Simulation summary

Crystal	Space group	Case	Method	Result
MnGa4	Im-3m, no. 229	Al dopant on a Mn site, 1 in 8	r2SCAN	density of states within about 0.4 eV of the Fermi level 0.330 states/eV per atom; spin polarisation near the Fermi level 2.98 %; largest spin moment on one atom 2.116 μB
MgCd2SSe2	P3m1	(11-20) surface, 9.7 Å film	r2SCAN	electron affinity 4.73 eV
KCaClBr2	Cmcm, no. 63	-	HSE06	calculated widest gap near the Fermi level 5.851 eV; calculated gap between filled and empty levels 5.851 eV
Pt5Al	P-62m, no. 189	neutral Al vacancy, 36-atom cell, Al-rich	PBEsol	formation energy 3.98 eV
Hg2Zn3Se5	Cm, no. 8	Ga dopant on a Zn site (site 1 of 3), 1 in 9	HSE06	calculated widest gap near the Fermi level 0.361 eV; calculated gap between filled and empty levels 0.000 eV
Ga5Al3P5As3	P1	-	r2SCAN	lattice constant a 3.912 Å; lattice constant b 6.781 Å; lattice constant c 13.24 Å
LuSi2NbO8	I-4, no. 82	Ge dopant on a Si site (site 2 of 2), 1 in 8	r2SCAN	lattice constant a 4.731 Å; lattice constant c 10.58 Å; mean distance from the doped site to its 4 nearest neighbours 1.753 Å; change in volume per atom 0.769 %
MgScNiCu	F-43m, no. 216	Hf dopant on a Sc site, 1 in 8	r2SCAN	lattice constant a 6.256 Å; mean distance from the doped site to its 8 nearest neighbours 2.673 Å; change in volume per atom -0.132 %